compound; symmetry; system; theory; formation energy from the elements [eV atom⁻¹]
Hf14Ti4Os15Au5; #12; no spin; r2SCAN; -0.66
KCr20S32; Cm; -; r2SCAN; -0.99